At the LC-ωPBE-D3(BJ)/SMD//B3LYP-D4 level, the aqueous cleavage of the Si-H bond of Si(SiH3)3-H (a cluster model of silicon) by water (6 further explicit waters, in pure water, an alternative to the lowest path found, associative path) (remark: this method missed its lab check) shows an overall free-energy barrier ΔG‡ (25 °C, largest climb from the reactants or any earlier minimum) of 144.9 kJ/mol. At the ωB97M-V/SMD//B3LYP-D4 level, the cleavage of the Si–N bond by aqueous HF2⁻ in the Si(OH)3-N(CH3)SiH3 cluster model of SiCN (3 further explicit waters, etchant at 1 mol/L, associative path) (remark: this method missed its lab check; ωB97M-V's Si-N barriers are far below those from measured etch rates) shows an overall free-energy barrier ΔG‡ (25 °C, largest climb from the reactants or any earlier minimum) of 50.9 kJ/mol, a per-bond log10 TST rate (rate in s⁻¹) for 1 M etchant at T = 25 °C of 3.9 and a common logarithm of the per-bond second-order rate constant k_2 in L mol⁻¹ s⁻¹ (Eyring theory, 25 °C, infinite dilution) of 3.9. According to PBE0-D3(BJ)/SMD//B3LYP-D4, In–O bond cleavage in InF2(H2O)-OIn(OH)2(H2O) (a cluster model of In2O3) by F⁻ in aqueous solution (3 further explicit waters, etchant at 1 mol/L, an alternative to the lowest path found, a path on which the metal first binds the new group) (remark: this method missed its lab check; the metal has fewer neighbors than in many solids, so may react far more easily than its film; the metal may hold too few waters; ωB97M-V's barriers on metals are below measured ones; forms with a further bridge, which can be much lower, were left out) has an overall free-energy barrier ΔG‡ (25 °C, largest climb from the reactants or any earlier minimum) of 61.2 kJ/mol. At the ωB97M-V/C-PCM//B3LYP-D4 level, the aqueous cleavage of the Sn-O bond of Sn(CH3)2(OH)-OSn(OH)2CH3 (a cluster model of a tin-oxo resist) by HF2⁻ (3 further explicit waters, etchant at 1 mol/L, a path on which the metal first binds the new group) (remark: this method missed its lab check; the metal has fewer neighbors than in many solids, so may react far more easily than its film; the metal may hold too few waters; ωB97M-V's barriers on metals are below measured ones; forms with a further bridge, which can be much lower, were left out) shows an overall free-energy barrier ΔG‡ (25 °C, largest climb from the reactants or any earlier minimum) of 44.0 kJ/mol and a per-bond log10 TST rate (rate in s⁻¹) for 1 M etchant at T = 25 °C of 5.1. According to PBE0-D3(BJ)/SMD//B3LYP-D4, the reaction of HBr with Cd(OH)(H2O)2–SH (model compound for CdS) that cleaves the Cd–S linkage in aqueous solution (3 further explicit waters, etchant at 1 mol/L, its parts already together, a path on which the metal first binds the new group) (remark: this method missed its lab check; the metal has fewer neighbors than in many solids, so may react far more easily than its film; the metal may hold too few waters; ωB97M-V's barriers on metals are below measured ones) has an overall free-energy barrier ΔG‡ (25 °C, largest climb from the reactants or any earlier minimum) of 62.7 kJ/mol and a log10 of the per-bond transition state theory rate in s⁻¹ at 25 °C with 1 M preformed etchant complex of 1.8. According to r²SCAN-D4/SMD//B3LYP-D4, the aqueous oxidation of the Si-B bond of Si(OH)3-BH3⁻ (a cluster model of boron-doped silicon) by H2O2 (3 further explicit waters, etchant at 1 mol/L, an alternative to the lowest path found, multistep oxidation) (remark: this method missed its lab check) has an overall free-energy barrier ΔG‡ (25 °C, largest climb from the reactants or any earlier minimum) of 99.6 kJ/mol. According to r²SCAN-D4/SMD//B3LYP-D4, Ta–O bond cleavage in TaO(OH)2-OTaO(OH)2 (a cluster model of Ta2O5) by F⁻ in aqueous solution (3 further explicit waters, etchant at 1 mol/L, an alternative to the lowest path found, a path on which the metal first binds the new group) (remark: this method missed its lab check; the metal has fewer neighbors than in many solids, so may react far more easily than its film; the metal may hold too few waters; ωB97M-V's barriers on metals are below measured ones; forms with a further bridge, which can be much lower, were left out) has an overall free-energy barrier ΔG‡ (25 °C, largest climb from the reactants or any earlier minimum) of 62.7 kJ/mol. According to ωB97M-V/SMD//B3LYP-D4, the aqueous cleavage of the Ge-H bond of Ge(GeH3)3-H (a cluster model of germanium) by F⁻ with NH4⁺ (3 further explicit waters, etchant at 1 mol/L, its parts already together, direct path with no adduct) (remark: this method missed its lab check; ωB97M-V's barriers for Ge and SiGe are far above those from measured etch rates) has an overall free-energy barrier ΔG‡ (25 °C, largest climb from the reactants or any earlier minimum) of 150.1 kJ/mol and a log10 of the per-bond transition state theory rate in s⁻¹ at 25 °C with 1 M preformed etchant complex of -13.5. At the r²SCAN-D4/SMD//B3LYP-D4 level, the cleavage of the Si–Ge bond by aqueous NH2O⁻ in the SiH(GeH3)2-GeH3 cluster model of SiGe (3 further explicit waters, etchant at 1 mol/L, associative path) (remark: this method missed its lab check; ωB97M-V's barriers for Ge and SiGe are far above those from measured etch rates) shows an overall free-energy barrier ΔG‡ (25 °C, largest climb from the reactants or any earlier minimum) of 61.3 kJ/mol and a per-bond log10 TST rate (rate in s⁻¹) for 1 M etchant at T = 25 °C of 2.1. At the ωB97M-V/SMD//B3LYP-D4 level, the aqueous cleavage of the Si-H bond of SiH2(NH2)-H (a cluster model of hydrogen-rich nitride or polysilazane) by HF (3 further explicit waters, etchant at 1 mol/L, an alternative to the lowest path found, associative path) (remark: this method missed its lab check) shows an overall free-energy barrier ΔG‡ (25 °C, largest climb from the reactants or any earlier minimum) of 110.3 kJ/mol. At the LC-ωPBE-D3(BJ)/SMD//B3LYP-D4 level, the aqueous cleavage of the Si-O bond of Si(OH)2-O in the ring Si(OH)2O(SiH2O) (a cluster model of strained SiO2) by two HF (3 further explicit waters, etchant at 1 mol/L, its parts already together, an alternative to the lowest path found, associative path) (remark: this method missed its lab check) shows an overall free-energy barrier ΔG‡ (25 °C, largest climb from the reactants or any earlier minimum) of 41.5 kJ/mol. At the ωB97M-V/SMD//B3LYP-D4 level, the aqueous cleavage of the Si-O bond of Si(OSiH3)2(O⁻)-OSiH3 (a cluster model of SiO2 in an alkali) by OH⁻ (3 further explicit waters, etchant at 1 mol/L, associative path) (remark: this method missed its lab check; continuum solvation is poor at so high a charge) shows an overall free-energy barrier ΔG‡ (25 °C, largest climb from the reactants or any earlier minimum) of 77.3 kJ/mol, a per-bond log10 TST rate (rate in s⁻¹) for 1 M etchant at T = 25 °C of -0.7 and a common logarithm of the per-bond second-order rate constant k_2 in L mol⁻¹ s⁻¹ (Eyring theory, 25 °C, infinite dilution) of -0.7. At the ωB97M-V/C-PCM//B3LYP-D4 level, the reaction of HCl with AlF2(H2O)–OAl(OH)2(H2O) (model compound for Al2O3) that cleaves the Al–O linkage in aqueous solution (3 further explicit waters, etchant at 1 mol/L, its parts already together, a path on which the metal first binds the new group) (remark: this method missed its lab check; the metal has fewer neighbors than in many solids, so may react far more easily than its film; the metal may hold too few waters; ωB97M-V's barriers on metals are below measured ones; forms with a further bridge, which can be much lower, were left out) shows an overall free-energy barrier ΔG‡ (25 °C, largest climb from the reactants or any earlier minimum) of 60.8 kJ/mol and a log10 of the per-bond transition state theory rate in s⁻¹ at 25 °C with 1 M preformed etchant complex of 2.1. According to LC-ωPBE-D3(BJ)/SMD//B3LYP-D4, hydrolytic cleavage of the silicon–carbon bond of the low-k organosilicate model compound Si(OH)3-CH3 by H3O⁺ in aqueous acid (4 further explicit waters, etchant at 1 mol/L, an alternative to the lowest path found, direct path with no adduct) (remark: this method missed its lab check; probably too high, as the hydronium must stay beside the bond) has an overall free-energy barrier ΔG‡ (25 °C, largest climb from the reactants or any earlier minimum) of 176.1 kJ/mol. According to r²SCAN-D4/SMD//B3LYP-D4, the aqueous cleavage of the Si-O bond of Si(OH)3-OGe(OH)3 (a cluster model of SiGe's oxide) by HF2⁻ with NH4⁺ (3 further explicit waters, etchant at 1 mol/L, its parts already together, associative path) (remark: this method missed its lab check) has an overall free-energy barrier ΔG‡ (25 °C, largest climb from the reactants or any earlier minimum) of 46.4 kJ/mol and a log10 of the per-bond transition state theory rate in s⁻¹ at 25 °C with 1 M preformed etchant complex of 4.7. At the r²SCAN-D4/SMD//B3LYP-D4 level, the aqueous oxidation of the Si-Si bond of SiH(OH)2-SiH3 (a cluster model of silicon) by H2SO5 (3 further explicit waters, etchant at 1 mol/L, its parts already together, one-step oxidation) (remark: this method missed its lab check) shows an overall free-energy barrier ΔG‡ (25 °C, largest climb from the reactants or any earlier minimum) of 60.3 kJ/mol and a log10 of the per-bond transition state theory rate in s⁻¹ at 25 °C with 1 M preformed etchant complex of 2.2. According to r²SCAN-D4/SMD//B3LYP-D4, the aqueous cleavage of the Si-C bond of Si(OH)F2-CH3 (a cluster model of a low-k organosilicate) by HF with H3O⁺ (3 further explicit waters, etchant at 1 mol/L, its parts already together, an alternative to the lowest path found, associative path) (remark: this method missed its lab check) has an overall free-energy barrier ΔG‡ (25 °C, largest climb from the reactants or any earlier minimum) of 138.5 kJ/mol. According to LC-ωPBE-D3(BJ)/SMD//B3LYP-D4, the cleavage of the Zr-O bond in Zr(OSiH3)2(OH)-OSiH3 (a model cluster for Zr silicate) by aqueous H3PO4 (3 further explicit waters, etchant at 1 mol/L, an alternative to the lowest path found, a path on which the metal first binds the new group) (remark: this method missed its lab check; rough, as a constrained structure stands in for a saddle; the metal has fewer neighbors than in many solids, so may react far more easily than its film; the metal may hold too few waters; ωB97M-V's barriers on metals are below measured ones; forms with a further bridge, which can be much lower, were left out) has an overall free-energy barrier ΔG‡ (25 °C, largest climb from the reactants or any earlier minimum) of 53.7 kJ/mol. At the ωB97M-V/C-PCM//B3LYP-D4 level, the aqueous oxidation of the Si-C bond of Si(OSiH3)(OH)2-CH3 (a cluster model of a low-k organosilicate) by H2SO5 (3 further explicit waters, etchant at 1 mol/L, its parts already together, multistep oxidation) (remark: this method missed its lab check; probably too high, as this functional overestimates saddles with a long O-O bond) shows an overall free-energy barrier ΔG‡ (25 °C, largest climb from the reactants or any earlier minimum) of 158.9 kJ/mol and a log10 of the per-bond transition state theory rate in s⁻¹ at 25 °C with 1 M preformed etchant complex of -15.0. According to ωB97M-V/C-PCM//B3LYP-D4, the oxidation of the Ge-Si linkage of the cluster Ge(SiH3)2(OH)-SiH3, modelling SiGe, by aqueous CH₃COOOH in the presence of HF (3 further explicit waters, etchant at 1 mol/L, its parts already together, one-step oxidation) (remark: this method missed its lab check; ωB97M-V's barriers for Ge and SiGe are far above those from measured etch rates) has a free energy of activation ΔG_act (25 °C, max. rise from reactants or any prior minimum, even off-path) of 72.9 kJ/mol and a log10 of the per-bond transition state theory rate in s⁻¹ at 25 °C with 1 M preformed etchant complex of 0.0. At the ωB97M-V/SMD//B3LYP-D4 level, the silicon nitride wet-etch step in which H2O cleaves the Si-N bond of the model cluster Si(OH)3-NHSiH3 in aqueous solution (6 further explicit waters, in pure water, an alternative to the lowest path found, associative path) (remark: this method missed its lab check; ωB97M-V's Si-N barriers are far below those from measured etch rates) shows an overall free-energy barrier ΔG‡ (25 °C, largest climb from the reactants or any earlier minimum) of 77.5 kJ/mol. At the ωB97M-V/C-PCM//B3LYP-D4 level, the aqueous cleavage of the Ge-Si bond of GeH2F-SiH3 (a cluster model of SiGe) by HF (3 further explicit waters, etchant at 1 mol/L, direct path with no adduct) (remark: this method missed its lab check; ωB97M-V's barriers for Ge and SiGe are far above those from measured etch rates) shows an overall free-energy barrier ΔG‡ (25 °C, largest climb from the reactants or any earlier minimum) of 174.3 kJ/mol and a per-bond log10 TST rate (rate in s⁻¹) for 1 M etchant at T = 25 °C of -17.7. According to ωB97M-V/SMD//B3LYP-D4, the Si–N bond-breaking reaction of Si(NH2)2(OH)-NH2 (a cluster representing silicon nitride) with HF and H3PO4 in water (3 further explicit waters, etchant at 1 mol/L, its parts already together, an alternative to the lowest path found, associative path) (remark: this method missed its lab check; ωB97M-V's Si-N barriers are far below those from measured etch rates) has an overall free-energy barrier ΔG‡ (25 °C, largest climb from the reactants or any earlier minimum) of 43.0 kJ/mol. At the PBE0-D3(BJ)/SMD//B3LYP-D4 level, bond-breaking attack by two HF on the Si–O bond of the low-k SiOCH model cluster Si(CH3)2(OH)–OSi(OH)3 in water (3 further explicit waters, etchant at 1 mol/L, its parts already together, an alternative to the lowest path found, associative path) (remark: this method missed its lab check) shows an overall free-energy barrier ΔG‡ (25 °C, largest climb from the reactants or any earlier minimum) of 71.1 kJ/mol. According to LC-ωPBE-D3(BJ)/SMD//B3LYP-D4, the cleavage of the In–O bond by aqueous HF2⁻ in the InCl2(H2O)-OIn(OH)2(H2O) cluster model of In2O3 (3 further explicit waters, etchant at 1 mol/L, an alternative to the lowest path found, a path on which the metal first binds the new group) (remark: this method missed its lab check; the metal has fewer neighbors than in many solids, so may react far more easily than its film; the metal may hold too few waters; ωB97M-V's barriers on metals are below measured ones; forms with a further bridge, which can be much lower, were left out) has an overall free-energy barrier ΔG‡ (25 °C, largest climb from the reactants or any earlier minimum) of 46.1 kJ/mol. According to PBE0-D3(BJ)/SMD//B3LYP-D4, the cleavage of the Si–Si bond in the Si cluster model SiF3-SiH(SiH3)2 by aqueous OH⁻ (3 further explicit waters, etchant at 1 mol/L, an alternative to the lowest path found, associative path) (remark: this method missed its lab check; rough, as a constrained structure stands in for a saddle) has an overall free-energy barrier ΔG‡ (25 °C, largest climb from the reactants or any earlier minimum) of 51.4 kJ/mol. According to ωB97M-V/SMD//B3LYP-D4, the Si-H bond of Si(SiH3)F2-H, a model cluster for silicon, oxidized by aqueous H2O2 in the presence of HF (3 further explicit waters, etchant at 1 mol/L, its parts already together, multistep oxidation) (remark: this method missed its lab check) has an overall free-energy barrier ΔG‡ (25 °C, largest climb from the reactants or any earlier minimum) of 84.9 kJ/mol and a log10 of the per-bond transition state theory rate in s⁻¹ at 25 °C with 1 M preformed etchant complex of -2.1. According to r²SCAN-D4/SMD//B3LYP-D4, the aqueous oxidation of the Ge-Ge bond of GeH-Ge at a corner of a ten-atom cage cut from germanium and capped with H, as on a (111) face (a cluster model of germanium) by HO2⁻ (3 further explicit waters, etchant at 1 mol/L, an alternative to the lowest path found, one-step oxidation) (remark: this method missed its lab check; ωB97M-V's barriers for Ge and SiGe are far above those from measured etch rates) has an overall free-energy barrier ΔG‡ (25 °C, largest climb from the reactants or any earlier minimum) of 74.5 kJ/mol. At the r²SCAN-D4/SMD//B3LYP-D4 level, the aqueous cleavage of the Si-O bond of SiF3-OSiH3 (a cluster model of SiO2) by water (1 further explicit water, in pure water, associative path) (remark: this method missed its lab check) shows an overall free-energy barrier ΔG‡ (25 °C, largest climb from the reactants or any earlier minimum) of 43.6 kJ/mol and a log10 of the per-bond transition state theory rate in s⁻¹ at 25 °C in pure H2O of 5.2. At the ωB97M-V/SMD//B3LYP-D4 level, the aqueous cleavage of the Sn-O bond of Sn(OH)3-OZn(OH)(H2O)2 (a cluster model of an oxide of In, Ga, Zn or Sn, such as IGZO or ITO) by oxalic acid (3 further explicit waters, etchant at 1 mol/L, a path on which the metal first binds the new group) (remark: this method missed its lab check; the metal has fewer neighbors than in many solids, so may react far more easily than its film; the metal may hold too few waters; ωB97M-V's barriers on metals are below measured ones; forms with a further bridge, which can be much lower, were left out) shows an overall free-energy barrier ΔG‡ (25 °C, largest climb from the reactants or any earlier minimum) of 82.4 kJ/mol and a per-bond log10 TST rate (rate in s⁻¹) for 1 M etchant at T = 25 °C of -1.6. At the ωB97M-V/C-PCM//B3LYP-D4 level, the aqueous oxidation of the Si-H bond of Si-H on the dimer of a nine-atom cage cut from Si(100) and capped with H (a cluster model of silicon) by H2O2 with NH3 (3 further explicit waters, etchant at 1 mol/L, its parts already together, multistep oxidation) (remark: this method missed its lab check; probably too high, as this functional overestimates saddles with a long O-O bond) shows an overall free-energy barrier ΔG‡ (25 °C, largest climb from the reactants or any earlier minimum) of 122.8 kJ/mol and a log10 of the per-bond transition state theory rate in s⁻¹ at 25 °C with 1 M preformed etchant complex of -8.7. According to ωB97M-V/SMD//B3LYP-D4, the aqueous cleavage of the Ge-N bond of GeF3-NHGe(OH)3 (a cluster model of the oxidised surface of a nitride of Ge) by F⁻ (3 further explicit waters, etchant at 1 mol/L, associative path) (remark: this method missed its lab check) has an overall free-energy barrier ΔG‡ (25 °C, largest climb from the reactants or any earlier minimum) of 48.9 kJ/mol and a per-bond log10 TST rate (rate in s⁻¹) for 1 M etchant at T = 25 °C of 4.2.